First-principles data

vdW-DF3-opt1 run on (11-20)-oriented C2InSSc4 surface [P-6m2, hexagonal], 8.4 Å thick film (remark: doubtful: it includes the strain energy of another functional's geometry) finished: γ_surf = 1.72 J/m²
DFT-PBEsol run on (1 1 0)-oriented Cl6Cs2FeNa double perovskite surface [Fm-3m, cubic], 10.9 Å thick film finished: γ_surf = 0.21 J/m²